Calculated properties

Q: What does HLE17 give for Sn2SiTe3S in #8?
A: The hole effective mass (harmonic mean over directions) is 0.319 mₑ.

Task: estimate the r2SCAN meta-GGA result for Sr4BiBr5 in #12.
Answer: hole effective mass (harmonic mean over directions) 0.539 mₑ

Task: estimate the DFT (PBEsol) result for LiBa3SrBi3O12 in #166 (remark: doubtful).
Answer: hole effective mass (harmonic mean over directions) 1.156 mₑ

Task: estimate the r2SCAN meta-GGA result for Au2HgGeS4 in #31 (remark: doubtful).
Answer: hole effective mass (harmonic mean over directions) 0.803 mₑ